InFBrI in R3m was studied in BEEF-vdW, where its lowest q = 0 optical phonon frequency ν_opt (minus sign if imaginary) equals 33.03 cm^-1.

the copper scandium oxide CuSc2O in R3m, No. 160 (biaxially strained by -1.5% in the (0001) plane) was studied in SevenNet-0 (machine-learned potential), where its lowest q = 0 optical phonon frequency ν_opt (minus sign if imaginary) equals 121.0 cm^-1.

HfFe5 in F-43m was studied in HSE, where its lowest q = 0 optical phonon frequency ν_opt (minus sign if imaginary) equals 156.0 cm^-1.

Within GGA-PBEsol, Sc2ZrPdPt2 in C2/c is found to have a lowest q = 0 optical phonon frequency ν_opt (minus sign if imaginary) of -57.01 cm^-1.

the indium tungsten oxide In6WO12 in R-3, No. 148 (biaxially strained by -1.5% in the (0001) plane) was studied in r²SCAN, where its lowest q = 0 optical phonon frequency ν_opt (minus sign if imaginary) equals 97.31 cm^-1, its direction-averaged optical dielectric constant equals 4.790, its zero-frequency electronic refractive index (directional average) equals 2.189 and its optical birefringence (extraordinary minus ordinary) equals -0.065.

Within HSE06+D3, TeAsCl in P63mc is found to have a lowest q = 0 optical phonon frequency ν_opt (minus sign if imaginary) of 19.92 cm^-1.

Within HSE12s, the cadmium lanthanum oxide CdLa3O in Pm-3m, No. 221 (under uniaxial strain of +1% in the [110] direction) is found to have a lowest q = 0 optical phonon frequency ν_opt (minus sign if imaginary) of 76.08 cm^-1.

Within HSE, ZnHg2Cu3 in P-3m1 is found to have a lowest q = 0 optical phonon frequency ν_opt (minus sign if imaginary) of 52.12 cm^-1.